Computed values

crystal  method  remark  activation barrier from the separately adsorbed reactants [eV]
CH₃C(CH₂)O + O → CH₂C(CH₂)O + OH reaction with all species adsorbed on Ru(10-15)  r²SCAN+rVV10//rev-vdW-DF2  the same calculation in rev-vdW-DF2 missed its lab check; the barrier may be too low, as DFT didn't follow the whole path  1.42
the reaction MoHCp(CO)3* + O* → MoH(CO)3* + cyclo[CH(O)CHCHCHCH]* on Mo(110)  rev-vdW-DF2  this method missed its lab check; only an estimate, as no saddle converged  3.03